Within GGA-PBEsol, FeGaO3 (P63/mmc) is found to have a strong-absorption edge at α = 10 × 10⁴ cm⁻¹ of 1.654 eV, a R at 589 nm of 24.34 %, an index of refraction n for 589 nm light of 2.599, an extinction coefficient k at 589 nm of 0.888, an index of refraction n for 193 nm light of 1.419 and an extinction coefficient k at 193 nm of 0.600. Within DD-PBE0, chalcopyrite-type CuPN2 (-2.4% uniaxial strain along [001]) is found to have a strong-absorption edge at α = 10 × 10⁴ cm⁻¹ of 4.556 eV, a R at 589 nm of 16.11 %, an index of refraction n for 589 nm light of 2.341, an extinction coefficient k at 589 nm of 0.000, an index of refraction n for 193 nm light of 2.550 and an extinction coefficient k at 193 nm of 0.924.